{"formula": "iridium(001) bonded to lanthanum scandate (100)", "xc": "r2SCAN+rVV10 with HSE06 band edges", "n-type Schottky barrier [eV]": 2.66}